An In atom (bonded to 5 O at 2.07 to 2.26 Å) in amorphous InGaZnO4 (defect-free, quenched sample 7) was studied in HSE06 on r²SCAN geometries (remark: such values missed their lab check, which had only other elements; a learned potential made the glass), where its ¹¹⁵In quadrupole coupling C_Q (eQV_zz/h) equals -181 MHz.
Within r²SCAN-D4//ωB97X-D3(BJ), the gas-phase dissociative electron attachment e⁻ + SiMe3Et → SiMe2Et + CH3⁻ (remark: not checked against measurements) is found to have a thermodynamic energy threshold E_thr at 0 K of 3.75 eV.
A complex of interstitial O and a Si atom occupying a Hf lattice site in monoclinic hafnium oxide (#14) (charge -1, spin 1/2, about C1 symmetry, nucleus: Hf with 7 O at 2.06 to 2.20 Å, 2.14 Å from the atom with the most spin) was studied in r²SCAN on HSE06 geometries (remark: this charge is never the stable one; the isotropic part lacks core polarization), where its Hf-177 isotropic HFCC equals -9.05 MHz and its ¹⁷⁷Hf dipolar HFC A_dip (A∥ = A_iso + 2A_dip) equals 0.73 MHz.
an unsupported 6-cation-layer (001) slab cleaved from ferroelectric o-Hf0.5Zr0.5O2 (Pca21) (polar axis c, Hf and Zr in alternate planes, 1×2 cell, with 2 × (OH⁻ added on the positive face and H⁺ added on the negative face), doped with 1 Ti for Hf per 53 Å² cell, dopants in the outermost cation layer at the polarization's negative face) was studied in PBEsol on r²SCAN+rVV10 geometries (remark: the same calculation in r2SCAN+rVV10 missed its lab check), where its segregation energy relative to the slab center (negative = favorable) equals -0.625 eV per Ti.
SiI2N(C(CH3)(NCH(CH3)2))(CH(CH3)2)* decomposition to SiI2* and iPr-amd* on NiSi(111) with Ni/Si termination (iPr-amd: N,N'-diisopropylacetamidinate) was studied in optB88-vdW//rev-vdW-DF2 (remark: not checked against measurements; the surface itself rearranges; a bond is so stretched that an adsorbate may be little more than its pieces), where its energy of reaction with all species adsorbed separately equals -0.59 eV.
Within r2SCAN meta-GGA, W (Im-3m) (in tension along [110], other stresses relaxed) is found to have a ΔV/V_0 at 1% tensile strain of 0.4 %, a ΔV/V_0 at 2.5% tensile strain of 1.1 %, a ΔV/V_0 at 5% tensile strain of 2.4 %, a ΔV/V_0 at 7.5% tensile strain of 3.7 %, a ΔV/V_0 at 10% tensile strain of 5.0 % and a ΔV/V_0 at 12.5% tensile strain of 6.4 %.
Within r²SCAN+rVV10, the reaction [CHO2]* + HfCl4 → Cl* + [CHO2]HfCl3 at a full inhibitor layer of HCOOH (bound by HCOOH + NH2* → CHO2* + NH3; 4.3 per nm²) on amorphous Si3N4 with 4.3×10¹⁴ cm⁻² NH2 and 4.3×10¹⁴ cm⁻² NH (1.16 nm² cell) (remark: one patch of a glass that a learned potential made; the slab has a lower form) is found to have a Hf–O distance of the forming or breaking bond in the activated complex of 2.17 Å, a Cl–Si distance of the forming or breaking bond in the activated complex of 2.18 Å, a Hf–Cl distance of the forming or breaking bond in the activated complex of 3.03 Å and an O–Si distance of the forming or breaking bond in the activated complex of 1.92 Å.
Within r²SCAN-D4//ωB97X-D3(BJ), the initial complex formed between PtCl2(CO) and H2O in the gas phase before the oxidative-addition step that yields PtH(OH)Cl2(CO) (singlet) (remark: not checked against measurements) is found to have a H − H(separated reactants) at 298 K of -131.2 kJ/mol.
Within CCSD(T)//ωB97X-D3(BJ), the gas-phase ion-pair formation e⁻ + n-C5H12 → CH3CHCH2CH2CH3⁺ + H⁻ + e⁻ (parent molecule: pentane) (remark: not checked against measurements) is found to have a thermodynamic energy threshold E_thr at 0 K of 10.55 eV.
Within RPBE on rescaled rev-vdW-DF2 geometries, Zn in place of one Si atom 2.3 Å below the Mo/Si-terminated tetragonal MoSi2(110) surface (remark: the same calculation in rev-vdW-DF2 missed its lab check on pure metals) is found to have a Zn-for-Si substitution energy vs. solid zinc and silicon of 1.32 eV and a segregation energy E_seg with respect to the same type of site at a depth of 4.5 Å (negative if this site is favoured) of 0.10 eV.
Within r²SCAN+rVV10, a shorted thin-film capacitor of wurtzite-structured GaN(0001) with N-terminated TaN(111) as top and bottom electrodes (8 cation planes thick, rock-salt TaN strained to fit the film, abrupt single-domain model) (remark: not checked against measurements; an electrode reconstructed) is found to have a zero-field P_z of the mid-film structure (layered hexagonal reference) of 133.1 μC/cm2, an electric flux density at the center of the film of 132.2 μC/cm2 and a strain normal to the interface at the film's mid-thickness, taking bulk with the same in-plane lattice as zero of -0.1 %.
one Ru atom on free-standing pristine monolayer 1H-WS2 was studied in RPBE on r²SCAN+rVV10 geometries (remark: the same calculation in r2SCAN+rVV10 missed its lab check), where its E_ads at the most favorable site, referenced to the isolated atom, positive for binding equals 1.93 eV and its transition-state energy for penetration relative to the free atom equals 2.49 eV.